Computed values

When a free-standing (100) slab of antipolar orthorhombic (Pbca) ZrO₂ with 6 cation layers (pristine surface, indexed using lattice parameters 10.1, 5.3 and 5.1 Å) is calculated with r2SCAN on r2SCAN+rVV10 geometries (remark: not checked against measurements; it may have no barrier to the lower form; only metastable), the surface formation energy (mean of both faces) is 1.88 J/m², the E − E(bulk monoclinic P21/c) is 562.6 meV per cation and the absolute value of the vacuum-level discontinuity across the film is 0.00 eV.
When a C atom (in C3H8O2Ti; bonded to 3 H and C; one of 2 alike) of the adsorbed product of the step (O)2Ti(OiPr)2* + H2O → (O)2Ti(OH)(OiPr)* + iPrOH (earlier: Ti(OiPr)4 binds at O-H and loses OiPr as iPrOH, then the grafted group loses OiPr as iPrOH to another O-H) on hydroxylated anatase TiO2(001), with 4.7 terminal OH per nm² (coverage 0.78 per nm²) is calculated with r2SCAN on r2SCAN+rVV10 geometries (remark: the real surface's full reconstruction is left out; the product may have lower forms), the Q_Bader of C (ground state) is 0.02 e, the Bader charge on C in the core-hole state, including the charge of the hole is -1.11 e, the gain in QTAIM electron population of the adsorbate due to the core hole (exaggerates the charge transfer) is 0.12 and the range of initial-state C 1s core-level shifts among like atoms (max − min) is 0.07 eV.
We ran r2SCAN+rVV10 on rescaled r2SCAN geometries on O trapped at a vacancy of N in ZrN (Fm-3m) (O next to 6 Zr, including the vacancy's formation, O taken from O2 gas, removed N referred to the pure element) (remark: not checked against measurements) and found that its solution energy without ZPE correction is -1.39 eV and its E_sol incl. r2SCAN ZPE is -1.37 eV.
We ran r²SCAN on an In atom (bonded to 5 O and 1 H; to 6 O without the defect; 2.11 Å from the defect) at interstitial H (charge -1; as H on metal; nearest metals Ga at 1.7 Å, In at 2.1 Å, Ga at 2.5 Å, Ga at 3.1 Å and Ga at 3.4 Å) in a-InGaO (In:Ga = 1:2) (remark: such values missed their lab check, which had only other elements; a learned potential made the glass; usually not the lowest form at this charge) and found that its ¹¹⁵In quadrupolar coupling constant C_Q is -287 MHz and its quadrupole asymmetry parameter η is 0.39.